{"compound": "amorphous In-Ga-Zn oxide (In:Ga:Zn = 3:1:2)", "system": "Zn atom (neighbours O at 1.89, 1.97 and 2.07 Å; H at 1.62 Å; nearest metal Zn at 2.62 Å; 1.62 Å from the defect) at an O vacancy holding two H (charge 0; as two H on metals; the missing O was bonded to 2 In, 1 Ga and 1 Zn; nearest metals In at 2.1 Å, In at 2.1 Å, Ga at 2.3 Å, Zn at 2.8 Å and Ga at 3.3 Å)", "method": "LAK ΔSCF on r2SCAN geometries", "remark": "not checked against measurements; a learned potential made the glass; includes a lasting rearrangement of the glass", "core-level Zn 2p binding-energy shift (relative to its element's mean in the defect-free film) [eV]": -0.35}
{"compound": "amorphous oxide with a metal composition of In:Ga:Zn = 1:1:4", "system": "Zn atom (with a share of the trapped electrons; neighbours O at 1.92, 1.96 and 1.98 Å; nearest metal Ga at 2.41 Å; 2.19 Å from the defect) at interstitial H (charge -1; as a hydroxyl; nearest metals Zn at 2.2 Å, Zn at 2.4 Å, Zn at 2.4 Å, Ga at 2.6 Å and In at 2.9 Å)", "method": "HSE06 ΔSCF on r2SCAN geometries", "remark": "not checked against measurements; a learned potential made the glass; it may ionize in a larger cell; metals trap two of the electrons, and in HSE06 such forms are almost never as stable as charge +1; without the cell's charged background, about 0.2 eV higher per unit of positive charge", "core-level Zn 2p binding-energy shift (relative to its element's mean in the defect-free film) [eV]": -0.74}
{"compound": "a-InGaZnO4 (cooling rate 270 K/ps)", "system": "Zn atom (neighbours O at 1.86, 1.90 and 2.00 Å; nearest metal Ga at 3.03 Å; 2.63 Å from the defect) at interstitial H (charge +1; as a hydroxyl; nearest metals Zn at 2.4 Å, Zn at 2.6 Å, In at 2.7 Å, Ga at 3.0 Å and In at 3.0 Å)", "method": "LAK ΔSCF on r2SCAN geometries", "remark": "not checked against measurements; a learned potential made the glass; includes a lasting rearrangement of the glass; without the cell's charged background, about 0.2 eV higher per unit of positive charge", "core-level Zn 2p binding-energy shift (relative to its element's mean in the defect-free film) [eV]": 0.41}
{"compound": "amorphous oxide with a metal composition of In:Ga:Zn = 1:3:2", "system": "Zn atom (with a share of the trapped electrons; neighbours O at 1.98, 2.02 and 2.10 Å; nearest metal Ga at 2.47 Å; 1.61 Å from the defect) at an O vacancy holding one H (charge -1; as H on metal; the missing O was bonded to 1 Ga and 3 Zn; nearest metals Ga at 1.6 Å, Zn at 1.6 Å, Ga at 2.0 Å, Ga at 3.2 Å and Ga at 3.3 Å)", "method": "r2SCAN ΔSCF", "remark": "not checked against measurements; a learned potential made the glass; it may ionize in a larger cell; metals trap two of the electrons, and in HSE06 such forms are almost never as stable as charge +1; without the cell's charged background, about 0.2 eV higher per unit of positive charge", "core-level Zn 2p binding-energy shift (relative to its element's mean in the defect-free film) [eV]": -0.52}
{"compound": "a-InZnO (In:Zn = 1:5)", "system": "Zn atom (neighbours O at 1.92, 2.05 and 2.05 Å; H at 1.66 Å; nearest metal Zn at 2.72 Å; 1.66 Å from the defect) at an O vacancy holding one H (charge -1; as H on metal; the missing O was bonded to 1 In and 3 Zn; nearest metals Zn at 1.8 Å, Zn at 2.2 Å, In at 2.3 Å, Zn at 2.5 Å and Zn at 3.1 Å)", "method": "r2SCAN ΔSCF", "remark": "not checked against measurements; a learned potential made the glass; it may ionize in a larger cell; metals trap two of the electrons, and in HSE06 such forms are almost never as stable as charge +1; without the cell's charged background, about 0.2 eV higher per unit of positive charge", "core-level Zn 2p binding-energy shift (relative to its element's mean in the defect-free film) [eV]": 0.39}
{"compound": "amorphous In-Ga-Zn oxide (In:Ga:Zn = 1:2:1)", "system": "Zn atom (with a share of the trapped electrons; neighbours O at 1.96, 2.02 and 2.09 Å; nearest metal Zn at 2.55 Å; 1.59 Å from the defect) at an O vacancy (charge 0; the missing O was bonded to 1 Ga and 3 Zn; nearest metals Zn at 1.5 Å, Zn at 1.6 Å, Zn at 1.6 Å, Ga at 2.7 Å and In at 3.5 Å)", "method": "r2SCAN ΔSCF", "remark": "not checked against measurements; a learned potential made the glass", "core-level Zn 2p binding-energy shift (relative to its element's mean in the defect-free film) [eV]": -0.17}
{"compound": "amorphous In-Ga-Zn oxide (In:Ga:Zn = 10:1:1)", "system": "Zn atom (neighbours O at 2.01, 2.01, 2.02, 2.13 and 2.43 Å; nearest metal Ga at 3.01 Å; 2.42 Å from the defect) at interstitial H (charge +1; as a hydroxyl; nearest metals Zn at 2.4 Å, In at 2.6 Å, Ga at 2.6 Å, In at 2.7 Å and In at 2.8 Å)", "method": "HSE06 ΔSCF on r2SCAN geometries", "remark": "not checked against measurements; a learned potential made the glass; without the cell's charged background, about 0.2 eV higher per unit of positive charge", "core-level Zn 2p binding-energy shift (relative to its element's mean in the defect-free film) [eV]": 0.46}
{"compound": "a-InZnO (In:Zn = 1:2)", "system": "Zn atom (neighbours O at 1.86, 1.94, 1.98 and 2.23 Å; nearest metal Zn at 2.79 Å; 2.59 Å from the defect) at interstitial H (charge +1; as a hydroxyl; nearest metals Zn at 2.4 Å, Zn at 2.6 Å, Zn at 2.6 Å, In at 2.7 Å and Zn at 2.8 Å)", "method": "r2SCAN ΔSCF", "remark": "not checked against measurements; a learned potential made the glass; without the cell's charged background, about 0.2 eV higher per unit of positive charge", "core-level Zn 2p binding-energy shift (relative to its element's mean in the defect-free film) [eV]": 0.55}
{"compound": "a-InZnO (In:Zn = 1:3)", "system": "Zn atom (neighbours O at 2.04, 2.06, 2.06, 2.15 and 2.17 Å; nearest metal Zn at 2.66 Å), quenched structure 3, no defects", "method": "r2SCAN ΔSCF", "remark": "not checked against measurements; a learned potential made the glass", "core-level Zn 2p binding-energy shift (relative to its element's mean in the defect-free film) [eV]": 0.20}
{"compound": "amorphous In-Ga-Zn oxide (In:Ga:Zn = 1:3:6)", "system": "Zn atom (with a share of the trapped electrons; neighbours O at 2.00, 2.11 and 2.21 Å; nearest metal Zn at 2.50 Å; 1.53 Å from the defect) at an O vacancy (charge 0; the missing O was bonded to 1 Ga and 3 Zn; nearest metals Zn at 1.5 Å, Zn at 1.6 Å, Zn at 1.9 Å, Ga at 2.6 Å and Zn at 3.1 Å)", "method": "r2SCAN ΔSCF", "remark": "not checked against measurements; a learned potential made the glass; includes a lasting rearrangement of the glass", "core-level Zn 2p binding-energy shift (relative to its element's mean in the defect-free film) [eV]": 0.32}
{"compound": "amorphous oxide with a metal composition of In:Ga:Zn = 3:1:1", "system": "Zn atom (neighbours O at 1.87, 1.94, 1.96 and 2.37 Å; nearest metal Zn at 2.79 Å; 2.82 Å from the defect) at interstitial H (charge +1; as a hydroxyl; nearest metals Zn at 2.4 Å, Zn at 2.4 Å, In at 2.6 Å, Zn at 2.8 Å and Zn at 2.9 Å)", "method": "LAK ΔSCF on r2SCAN geometries", "remark": "not checked against measurements; a learned potential made the glass; without the cell's charged background, about 0.2 eV higher per unit of positive charge", "core-level Zn 2p binding-energy shift (relative to its element's mean in the defect-free film) [eV]": 0.34}
{"compound": "amorphous oxide with a metal composition of In:Ga:Zn = 1:1:2", "system": "Zn atom (neighbours O at 1.92, 2.00 and 2.06 Å; H at 1.65 Å; nearest metal Zn at 2.81 Å; 1.65 Å from the defect) at an O vacancy holding one H (charge +1; as H on metal; the missing O was bonded to 1 In and 2 Zn; nearest metals Zn at 1.8 Å, In at 2.0 Å, Zn at 2.8 Å, Zn at 2.9 Å and Zn at 3.0 Å)", "method": "LAK ΔSCF on r2SCAN geometries", "remark": "not checked against measurements; a learned potential made the glass; without the cell's charged background, about 0.2 eV higher per unit of positive charge", "core-level Zn 2p binding-energy shift (relative to its element's mean in the defect-free film) [eV]": 0.37}